compound & symmetry & case & theory & result \\
\hline
trigonal FGaLi₂O₂ & P3̄m1 & - & PBEsol & Voigt–Reuss–Hill shear modulus 71.38 GPa; E_Hill 176.7 GPa; C11 273.8 GPa; C12 80.16 GPa; C13 38.02 GPa \\
WC-type molybdenum monocarbide & - & biaxial ε∥ = +1%, (101̄0) plane & LDA & V/N 10 Å^3/atom \\